DFT results

formula	functional	remark	energy barrier for the surface reaction from the adsorbed initial state [eV]
the reaction SiHI2* → SiHI* + I* on Si/Ti-terminated C54-TiSi2(131) (axes a < b < c)	r²SCAN+rVV10//rev-vdW-DF2	the same calculation in rev-vdW-DF2 missed its lab check	0.07